Simulation summary

Si-N bond breaking by H2F3⁻(aq) in SiCN modeled as a Si(CH3)(NH2)2-NHSiH3 cluster, 3 additional explicit water molecules, 1 M etchant, associative pathway, not the lowest path found / r2SCAN-D4/SMD//B3LYP-D4 (remark: this method missed its lab check; rough, as a constrained structure stands in for a saddle; ωB97M-V's Si-N barriers are far below those from measured etch rates) / effective activation Gibbs energy at 25 °C (maximum rise above the lowest preceding minimum, reactants included): 35.6 kJ mol⁻¹
Cu(P(CH3)3) adsorbed on Al-terminated θ-CuAl2(001) precovered with 10.9 Al per nm², 1.83 nm² cell / rev-vdW-DF2 (remark: this method missed its lab check on clean surfaces; the clean surface's cell may differ in width) / ΔE_ads relative to the clean surface (positive = weaker adsorption): -0.47 eV